First-principles data

compound  system  functional  remark  result
monoclinic HfO2  C(O)–Sn(Hf), charge +1, spin 1/2, on the O site with 3 Hf at a mean 2.08 Å, about C1 symmetry, nucleus: O with 1 C at 1.41 Å and 2 Hf at 2.13 to 2.22 Å, 1.41 Å from the atom with the most spin  r²SCAN on HSE06 geometries  this charge is never the stable one; in a test radical the isotropic part was over 25% off the all-electron value  isotropic hyperfine parameter a for ¹⁷O -17.7 MHz; ¹⁷O dipolar hyperfine coupling T (A∥ = a_iso + 2T) -12.1 MHz
the reaction Rh(cod)(Cp)* → Rh(cyclo[CCH2CH2CHCHCH2CH2CH])(Cp)* + H* on Rh(211) precovered with 7.9 O per nm²  1.78 nm² cell, cod: 1,5-cyclooctadiene  harmonic transition-state theory on rev-vdW-DF2  this method missed its lab check on clean surfaces' barriers; the barrier may be too high, as the path starts above the reactants' lowest state; the layer rearranges into a higher form than its reference, and a lower one may exist; may be too fast, as any rise to the separated fragments isn't counted  log10 of the reactive uptake coefficient at 300 °C, excluding site blocking by the layer -4.0